Formula  Space group  System  Theory  Remark  Result  experiment
In1 N2 Sc1  #166  -  vdW-DF-cx  -  shear modulus (Hill average) 109.7 GPa; Young's modulus (Hill average) 275.8 GPa; elastic constant C11 375.0 GPa; elastic constant C12 106.7 GPa; elastic constant C13 98.86 GPa  -
barium dicarbide  #191  -  r²SCAN  doubtful  volume 12.4 Å³/atom  -
Nb1 O5 Ta1  #6  under 4.5 GPa  r²SCAN  -  longest distance from Ta to its first shell of neighbours 2.163 Å; change in volume -1.980 %  -
Hf1 Se4 Zr1  -  2D sheet, uniaxial Δa/a_0 = +3% at fixed transverse dimensions, with a the shortest lattice vector  GGA-PBEsol  -  mean electron mass 0.31 m_e  -
MgCdZn2O4  Pm  +3% biaxial strain in the (100) plane  HSE06@PBE  -  computed smallest direct gap 2.339 eV  -
B2 AuCd  Pm-3m  +1% biaxial strain in the (110) plane, other dimensions held  GGA-PBEsol  -  density of states within about 0.2 eV of the Fermi level 0.246 states/eV per atom; mean Fermi velocity 15.11 10⁵ m/s; energy relative to the unstrained cell 2.569 meV/atom; mean in-plane stress, positive in tension 2.482 GPa  -
Gd2Ru3Fe3Si4  P2/m  -  PET-OMat-S (machine-learned potential)  -  volume 15.3 Å³/atom  -
C4 Ge1 Si3 Sn2  #8  -  r²SCAN+rVV10  doubtful: the k-mesh, or the interpolation on it, may be too coarse  density of states within about 0.2 eV of the Fermi level 0.098 states/eV per atom  -
rock-salt indium mononitride  #225  -  r²SCAN  -  computed smallest direct gap 1.251 eV  InN (P63mc): band gap 0.7 eV (300 K, direct)
Ca1 Eu1 Mn4 P4  #10  +1.6% biaxial strain in (001), no Poisson relaxation  MACE-MPA-0 (machine-learned potential)  -  energy relative to the unstrained cell 4.450 meV/atom; mean in-plane stress, positive in tension 2.478 GPa  -
As1 B3 Sb2  #119  -  GGA-PBEsol  -  energy of formation 0.29 eV/atom  -
Si2GeSn  P3m1  +0.75% uniaxial strain along [11-20]  r²SCAN  -  energy relative to the unstrained cell 0.466 meV/atom; uniaxial stress, positive in tension 0.891 GPa  -
Cd1 Y1  #221  lattice fixed to that of TmCd  GGA-PBEsol  -  density of states within about 0.2 eV of the Fermi level 1.192 states/eV per atom; mean Fermi velocity 2.853 10⁵ m/s  -
Al1 Cr1 N2 W2  #99  -  GGA-PBE  -  volume 11.5 Å³/atom  -
Hf1 Mo2 N4 Zr1  #5  -  revPBE  doubtful: it includes the strain energy of another functional's geometry  energy relative to the Pmm2 order with 46% unlike pairs -124.2 meV/atom  -
Al1 In1 Sb2  #8  +1% (100) biaxial strain  LDA (VWN)  -  density of states within about 0.2 eV of the Fermi level 0.450 states/eV per atom  -